{"formula": "zincblende magnesium monosulfide (1 1 0)", "case": "atoms: as cut", "xc": "r2SCAN+rVV10", "VBM depth below vacuum (semi-local functional) [eV]": 5.73, "CBM depth below vacuum (semi-local functional) [eV]": 1.61}
{"formula": "La₄PtO₈ (1 1 0)", "sg": "C2/m", "xc": "r2SCAN+U+rVV10", "remark": "the crystal distorts in a learned potential", "VBM depth below vacuum (semi-local functional) [eV]": 3.41, "CBM depth below vacuum (semi-local functional) [eV]": 1.08}